Computed values

In experiments on TaB2 (P6/mmm), the band gap is 0 eV (metallic, no gap). We ran BEEF-vdW on AlB2-type tantalum diboride and found that its theoretical energy gap is 0.0 eV.